Simulation summary

Task: estimate the HSE06 on r2SCAN+rVV10 geometries result for N-doped Pca2₁ Hf0.5Zr0.5O2 with N substituting on 3.12% of the anion sublattice and compensating O vacancies on 1.56% of O sites (Hf16Zr16O61N2 SQS supercell, one configuration, matched to the polar phase's (111) plane at -2% biaxial strain, own lowest-energy orientation) (remark: not checked against measurements).
Answer: total energy relative to the ferroelectric orthorhombic (Pca2_1) film -0.1 meV per formula unit

Q: What does r2SCAN with half a core hole give for an O atom (neighbours Zn at 1.88 Å (which has 4 O), Zn at 1.98 Å (4 O), Zn at 2.01 Å (4 O), In at 2.27 Å (5 O)) in a-In–Ga–Zn–O with cation ratio In:Ga:Zn = 1:1:2 (quenched, defect-free, sample ID 7, 1 eV broadening applied, energy calibrant: measured ZnO peak) (remark: not checked against measurements; a learned potential made the glass)?
A: The oxygen K-edge photoabsorption cross section at peak 1 of 5 is 1.09 Mb, the maximum cross-section σ_max of O K-edge absorption peak 2 of 5 is 0.97 Mb, the σ_peak (O K-edge XAS, peak 3 of 5) is 0.64 Mb, the photoabsorption cross-section σ at O K-edge peak 4 of 5 is 0.71 Mb and the photoabsorption cross-section σ at O K-edge peak 5 of 5 is 0.55 Mb.

Task: estimate the DD-r2SCAN result for Ru on the Cd site in cadmium telluride (overall spin moment 0 μB when the defect charge is +2, 1 μB when it is +1) (remark: such values missed their lab check).
Answer: emission FWHM at 0 K for electron capture in charge state +2 0.12 eV

Q: What does B3LYP-D4/C-PCM give for the second transition state in the aqueous cleavage of the Zr-O bond of Zr(OSiH3)2(OH)-OSiH3 (a cluster model of Zr silicate) by HCl (3 further explicit waters, etchant at 1 mol/L, its parts already together, a path on which the metal first binds the new group; at this point: 3 H transfers)?
A: The Zr-O bond distance (bond to the leaving group) is 2.136 angstrom and the unsigned wavenumber of the imaginary mode is 540 cm⁻¹.